{"formula": "triclinic As4Cd8Cs4KRb3Sb4", "sg": "P1", "xc": "DFT-PBEsol", "mean atomic volume [Å3/atom]": 32}
{"formula": "triclinic Be2P3SbSn2", "sg": "P1", "xc": "PET-OMat-S (machine-learned potential)", "mean atomic volume [Å3/atom]": 22}
{"formula": "tetragonal hafnium iron germanide HfFeGe", "sg": "P4/nmm", "xc": "SevenNet-l3i5 (machine-learned potential)", "remark": "doubtful: it relaxed to a cell whose proportions differ from the given one's by over 8%", "mean atomic volume [Å3/atom]": 16}
{"formula": "tetragonal zirconium titanium niobium antimonide Zr3TiNb2Sb2", "sg": "I4mm", "xc": "DFT (r2SCAN)", "mean atomic volume [Å3/atom]": 20}
{"formula": "LuMn2Ge2", "sg": "I4/mmm", "xc": "PET-OMat-S (machine-learned potential)", "mean atomic volume [Å3/atom]": 16}
{"formula": "Pt4NiPd3Ge4", "sg": "I-42m", "xc": "DFT-PBEsol", "mean atomic volume [Å3/atom]": 15}
{"formula": "monoclinic sodium tantalum bromide NaTaBr6", "sg": "C2/m", "xc": "PET-OMat-S+D3(BJ) (machine-learned potential)", "mean atomic volume [Å3/atom]": 31}
{"formula": "orthorhombic manganese hafnium tungsten oxide Mn2HfWO8", "sg": "Cmmm", "xc": "DFT (r2SCAN)", "remark": "not the ground state", "mean atomic volume [Å3/atom]": 11}
{"formula": "tetragonal gold aluminum telluride AuAlTe2", "sg": "I-42d", "xc": "N12", "mean atomic volume [Å3/atom]": 30}
{"formula": "triclinic BGaN4Sc2", "sg": "P1", "xc": "PET-MAD-S 1.6 (machine-learned potential)", "mean atomic volume [Å3/atom]": 12}
{"formula": "triclinic LaLu7O28Si8", "sg": "P1", "xc": "DFT (r2SCAN)", "mean atomic volume [Å3/atom]": 12}
{"formula": "orthorhombic Pb3SSe3Zn", "sg": "Amm2", "xc": "PET-OMAD-S (machine-learned potential)", "mean atomic volume [Å3/atom]": 27}